## m-Al13Co4 [No. 12]
r2SCAN results
compression modulus: 132 GPa

## Ga3Ba4Si [No. 25]
r2SCAN results
compression modulus: 25 GPa

## Os2Zr [No. 194]
r2SCAN results
compression modulus: 280 GPa

## AlCo3Si5 [No. 15]
r2SCAN results
compression modulus: 181 GPa

## Rh6ZrSc [No. 123]
r2SCAN results
compression modulus: 217 GPa

## NaBH4 [Pnma]
r2SCAN results
compression modulus: 22 GPa
lab value: NaBH4 (Fm-3m): bulk modulus 15 GPa

## NiSr3C4 [No. 12]
r2SCAN results
compression modulus: 57 GPa

## La3YBi2 [P-4m2]
r²SCAN+rVV10 results
compression modulus: 52 GPa

## PdCa2BaO5 [No. 71]
r2SCAN results
compression modulus: 125 GPa

## Al3Te4 [No. 166]
r²SCAN+rVV10 results
compression modulus: 36 GPa

## Rh2Ba8O [No. 12]
r²SCAN+rVV10 results
compression modulus: 15 GPa

## MgCaSrSbAs [No. 36]
r²SCAN+rVV10 results
compression modulus: 44 GPa